Formula  Symmetry  System  Method  Remark  Result  lab value
cotunnite-type calcium fluoride  -  -  LDA  -  bulk modulus 104 GPa  bulk modulus = 74.5 GPa (PbCl2 type)
lanthanum ruthenium aluminum carbide (La₂Ru₂Al₂C)  C2/m, #12  -  r²SCAN+SOC  -  density of states within about 0.2 eV of the Fermi level 0.540 states/eV per atom  -
Ag4Ge2S4TeSe  Cm  -1% biaxial strain in the (001) plane  PBEsol  doubtful  hole mass (harmonic mean over directions) 0.685 m_e  -
barium tantalum rhodium oxide (BaTaRhO₆)  P312, #149  -  MACE-MPA-0 (machine-learned potential)  without LO-TO splitting  highest zone-center phonon frequency 674 cm-1  -
Ni6FeCo5  Immm  -  MEAM (force field)  without LO-TO splitting  highest zone-center phonon frequency 317 cm-1  -
terbium platinum carbide (TbPtC₂)  Amm2, #38  +1% strain applied along the [100] axis  PBEsol  -  net magnetic moment 1.4 μB/atom  -
NbPt intermetallic  R3̄m, #166  -  rSCAN  doubtful: it includes the strain energy of another functional's geometry  formation energy -0.4 eV/atom  -
NbTaCN  R3̄m, #166  +1.2% strain applied along the [0001] axis  TPSS  -  calculated band gap 0.0 eV  -
arsenic pentachloride  P6₃/mmc, #194  -  LDA  -  hole mass (harmonic mean over directions) 2.709 m_e  -
vanadium telluride (V₃Te₄)  C2/m, #12  +4.5% shear, axes [100] and [010]  vdW-DF2  -  density of states within about 0.2 eV of the Fermi level 0.662 states/eV per atom; spin polarisation near the Fermi level 27.70 %; largest spin moment on one atom 2.161 μB  -
Sc2GeTe4  Fd-3m  -  r²SCAN  -  bulk modulus 43 GPa  -
Ca₂Ir₄ZnSn₃ intermetallic  P4̄m2, #115  -  HSE06  -  calculated band gap 0.0 eV  -